Task: estimate the GGA-PBEsol result for Co₂FeMnP₂ in Pmn2₁, no. 31.
Answer: mean distance from Fe to its 13 nearest neighbours 2.583 Å